r2SCAN meta-GGA predicts that Y2Ir7 (R-3m, rhombohedral) has a 400–700 nm absorption cross section per volume of a sphere in water in the small-particle limit of 12 μm²/μm³ and a 700–1350 nm absorption cross section per volume of a sphere in water in the small-particle limit of 3.4 μm²/μm³.

r2SCAN meta-GGA gives Sr2Pt2Zn15 (R-3m, rhombohedral) a 400–700 nm absorption cross section per volume of a sphere in water in the small-particle limit of 16 μm²/μm³ and a 700–1350 nm absorption cross section per volume of a sphere in water in the small-particle limit of 2.7 μm²/μm³.

r2SCAN meta-GGA predicts that ZrPd6Au (P4/mmm, tetragonal) has a 400–700 nm absorption cross section per volume of a sphere in water in the small-particle limit of 10 μm²/μm³ and a 700–1350 nm absorption cross section per volume of a sphere in water in the small-particle limit of 5.3 μm²/μm³.

r2SCAN meta-GGA predicts that Ba7Al13 (P-3m1) has a 400–700 nm absorption cross section per volume of a sphere in water in the small-particle limit of 15 μm²/μm³ and a 700–1350 nm absorption cross section per volume of a sphere in water in the small-particle limit of 5.2 μm²/μm³.